Simulation summary

Within PBEsol on HSE06 geometries, Ga$_{Al}$-V$_{Al}$ in AlN (charge -1, spin 1, about C1 symmetry, nucleus: Al with 4 N at 1.87 to 1.90 Å, 1.87 Å from the atom with the most spin) is found to have an e²qQ/h of ²⁷Al of 3.64 MHz and a spin density integrated over the atom's Voronoi cell of 0.002 electrons.